DFT results

β-Si3N4(0001) (6.0 NH2/nm², 6.0 NH/nm²), surface N atom (bonded to 2 H, and to C of the adsorbate; 1.8 Å above the adsorbate-free surface's top heavy atom) beside reacted HCHO (turned into CH4NO (with NH2 from the slab, on Si)), θ = 0.67 nm⁻²; r2SCAN ΔSCF on r2SCAN+rVV10 geometries (remark: its lab check passed, but had no case like this; other products may be lower); binding energy Eb of the nitrogen 1s level with respect to the vacuum level of the surface without adsorbates (calibrated to one measured line): 403.30 eV; N 1s CLS relative to the substrate component: 2.88 eV; ΔBE_initial(N 1s) vs. substrate peak: 1.36 eV; final-state contribution to the N 1s core-level shift relative to the substrate peak: 1.52 eV
α-cristobalite SiO2(101) with 4.9 single silanols per nm², N atom (in C6H20HfLaN3O2; bonded to 2 C and Hf; one of 2 alike) of the adsorbed product of the step La-O-H* + Hf(NMe2)4 → La-O-Hf(NMe2)3* + HNMe2 (earlier: LaCp3 binds at O-H and loses Cp as CpH, then H2O replaces the grafted group's Cp with OH, releasing CpH (twice)), coverage 0.61 per nm²; PBEsol ΔSCF on r2SCAN+rVV10 geometries (remark: its lab check passed, but had no case like this; the product may have lower forms; less sure, as electrons probably drifted into a level that the hole pulls down); binding energy Eb of the nitrogen 1s level with respect to the vacuum level of the surface without adsorbates (calibrated to one measured line): 403.33 eV